Simulation summary

Al3 Pt1 (P2₁/m, #11) by HISS => calculated band gap 0.0 eV
LaTiSi (P4/nmm) by optB86b-vdW => calculated band gap 0.0 eV